crystal & case & method & remark & result \\
\hline
amorphous mixed oxide of indium, gallium and zinc in the atomic proportions 2:3:1 & Ga atom (bonded to 4 O; 3.38 Å from the defect) at interstitial H (charge -1; as H on metal; nearest metals Ga at 1.5 Å, Ga at 2.5 Å, Ga at 2.7 Å, In at 2.9 Å and In at 3.2 Å) & HSE06 on r²SCAN geometries & such values missed their lab check; a learned potential made the glass; usually not the lowest form at this charge & ⁷¹Ga quadrupole coupling constant (C_Q) 21.3 MHz \\
amorphous In-Ga-Zn oxide (In:Ga:Zn = 1:4:1) & Ga atom (bonded to 5 O at 1.83 to 2.06 Å), defect-free, quenched sample 7 & r²SCAN with semicore states & such values missed their lab check; a learned potential made the glass; the sign means little, as η is near 1 & ⁷¹Ga quadrupole coupling constant (C_Q) 11.6 MHz \\
amorphous Ga$_2$O$_3$ (a-Ga$_2$O$_3$) & Ga atom (bonded to 4 O; 2.66 Å from the defect) at an O vacancy holding one H (charge -1; as H on metal; the missing O was bonded to 3 Ga; nearest metals Ga at 2.0 Å, Ga at 2.0 Å, Ga at 2.6 Å, Ga at 2.7 Å and Ga at 3.0 Å) & r²SCAN & such values missed their lab check; a learned potential made the glass; metals trap two of the electrons & ⁷¹Ga quadrupole coupling constant (C_Q) 9.3 MHz; EFG tensor asymmetry 0.64 \\
indium gallium oxide (amorphous, 1 In per 2 Ga) & Ga atom (bonded to 5 O; to 4 O without the defect; 2.42 Å from the defect) at interstitial H (charge +1; as a hydroxyl; nearest metals Ga at 2.4 Å, In at 2.6 Å, Ga at 3.1 Å, Ga at 3.2 Å and In at 3.2 Å) & LAK on r²SCAN geometries & such values missed their lab check; a learned potential made the glass; includes a lasting rearrangement of the glass & ⁷¹Ga quadrupole coupling constant (C_Q) -11.9 MHz \\
indium gallium oxide (amorphous, 1 In per 1 Ga) & Ga atom (neighbours O at 1.87, 1.87, 1.95, 1.98 and 2.20 Å; nearest metal Ga at 2.89 Å; 2.14 Å from the defect) at an O vacancy (charge +2; the missing O was bonded to 2 In and 2 Ga; nearest metals Ga at 2.0 Å, Ga at 2.1 Å, In at 2.4 Å, In at 2.5 Å and Ga at 3.2 Å) & LAK on r²SCAN geometries & such values missed their lab check; a learned potential made the glass & ⁷¹Ga quadrupole coupling constant (C_Q) -24.7 MHz; EFG tensor asymmetry 0.08 \\
gallium zinc oxide (amorphous, 1 Ga per 1 Zn) & Ga atom (bonded to 4 O; 2.94 Å from the defect) at an O vacancy holding one H (charge -1; as H on metal; the missing O was bonded to 1 Ga and 2 Zn; nearest metals Zn at 1.5 Å, Zn at 2.1 Å, Ga at 2.7 Å, Ga at 2.9 Å and Ga at 3.4 Å) & LAK on r²SCAN geometries & such values missed their lab check; a learned potential made the glass; metals trap two of the electrons & ⁷¹Ga quadrupole coupling constant (C_Q) -10.7 MHz \\
amorphous Ga-Zn oxide (Ga:Zn = 1:2) & Ga atom (bonded to 4 O; 3.21 Å from the defect) at an O vacancy (charge +2; the missing O was bonded to 1 Ga and 2 Zn; nearest metals Zn at 2.0 Å, Ga at 2.0 Å, Zn at 2.2 Å, Ga at 3.2 Å and Zn at 3.2 Å) & LAK on r²SCAN geometries & such values missed their lab check; a learned potential made the glass; includes a lasting rearrangement of the glass & ⁷¹Ga quadrupole coupling constant (C_Q) 16.3 MHz \\
gallium zinc oxide (amorphous, 5 Ga per 1 Zn) & Ga atom (bonded to 4 O; 3.01 Å from the defect) at an O vacancy (charge +2; the missing O was bonded to 3 Ga; nearest metals Ga at 1.5 Å, Ga at 2.0 Å, Ga at 2.8 Å, Ga at 3.0 Å and Ga at 3.4 Å) & r²SCAN & such values missed their lab check; a learned potential made the glass & ⁷¹Ga quadrupole coupling constant (C_Q) -22.6 MHz; EFG tensor asymmetry 0.07 \\
gallium zinc oxide (amorphous, 2 Ga per 1 Zn) & Ga atom (bonded to 4 O at 1.81 to 1.89 Å), undefected host, quenched structure no. 7 & LAK on r²SCAN geometries & such values missed their lab check; a learned potential made the glass & ⁷¹Ga quadrupole coupling constant (C_Q) 22.9 MHz \\
amorphous mixed oxide of indium, gallium and zinc in the atomic proportions 1:3:6 & Ga atom (bonded to 4 O; 2.96 Å from the defect) at an O vacancy (charge +2; the missing O was bonded to 1 Ga and 2 Zn; nearest metals Zn at 2.3 Å, Zn at 2.4 Å, Zn at 2.9 Å, Ga at 3.0 Å and Ga at 3.1 Å) & r²SCAN & such values missed their lab check; a learned potential made the glass; includes a lasting rearrangement of the glass & ⁷¹Ga quadrupole coupling constant (C_Q) 8.7 MHz; EFG tensor asymmetry 0.73 \\
indium gallium oxide (amorphous, 1 In per 5 Ga) & Ga atom (bonded to 4 O at 1.80 to 1.86 Å), undefected host, quenched structure no. 4 & r²SCAN with semicore states & such values missed their lab check; a learned potential made the glass & ⁷¹Ga quadrupole coupling constant (C_Q) -22.3 MHz \\
amorphous In-Ga-Zn oxide (In:Ga:Zn = 2:1:3) & Ga atom (bonded to 4 O; to 5 O without the defect; 2.39 Å from the defect) at an O vacancy holding one H (charge -1; as H on metal; the missing O was bonded to 2 In, 1 Ga and 1 Zn; nearest metals In at 1.8 Å, In at 2.2 Å, Ga at 2.4 Å, Zn at 2.8 Å and Zn at 3.4 Å) & HSE06 on r²SCAN geometries & such values missed their lab check; a learned potential made the glass; it may ionize in a larger cell; metals trap two of the electrons, and in HSE06 such forms are almost never as stable as charge +1; includes a lasting rearrangement of the glass & ⁷¹Ga quadrupole coupling constant (C_Q) 25.3 MHz \\
amorphous mixed oxide of indium, gallium and zinc in the atomic proportions 3:2:1 & Ga atom (bonded to 4 O; 3.15 Å from the defect) at interstitial H (charge -1; as H on metal; nearest metals Zn at 1.7 Å, Zn at 1.8 Å, Ga at 3.1 Å, Zn at 3.1 Å and Ga at 3.2 Å) & HSE06 on r²SCAN geometries & such values missed their lab check; a learned potential made the glass; usually not the lowest form at this charge & ⁷¹Ga quadrupole coupling constant (C_Q) 11.0 MHz \\
amorphous In-Ga oxide (In:Ga = 2:1) & Ga atom (bonded to 4 O; 3.61 Å from the defect) (the higher in coupling of 2 such) at an O vacancy holding two H (charge +2; as one H on metal and a hydroxyl; the missing O was bonded to 4 In; nearest metals In at 2.1 Å, In at 2.2 Å, In at 2.5 Å, In at 2.6 Å and Ga at 3.6 Å) & r²SCAN & such values missed their lab check; a learned potential made the glass & ⁷¹Ga quadrupole coupling constant (C_Q) 23.1 MHz; EFG tensor asymmetry 0.15 \\
amorphous mixed oxide of indium, gallium and zinc in the atomic proportions 4:1:1 & Ga atom (bonded to 4 O; 2.46 Å from the defect) at interstitial H (charge -1; as a hydroxyl; nearest metals In at 2.4 Å, Ga at 2.5 Å, In at 2.5 Å, In at 2.6 Å and Zn at 2.7 Å) & r²SCAN & such values missed their lab check; a learned potential made the glass; it may ionize in a larger cell; metals trap two of the electrons, and in HSE06 such forms are almost never as stable as charge +1; includes a lasting rearrangement of the glass; the sign means little, as η is near 1 & ⁷¹Ga quadrupole coupling constant (C_Q) -4.5 MHz; EFG tensor asymmetry 0.97 \\
amorphous mixed oxide of indium, gallium and zinc in the atomic proportions 1:2:1 & Ga atom (bonded to 4 O; 3.26 Å from the defect) at an O vacancy holding two H (charge +2; as one H on metal and a hydroxyl; the missing O was bonded to 1 In, 1 Ga and 1 Zn; nearest metals Zn at 1.9 Å, Ga at 2.1 Å, In at 2.9 Å, Ga at 3.3 Å and Ga at 3.3 Å) & LAK on r²SCAN geometries & such values missed their lab check; a learned potential made the glass & ⁷¹Ga quadrupole coupling constant (C_Q) 14.4 MHz \\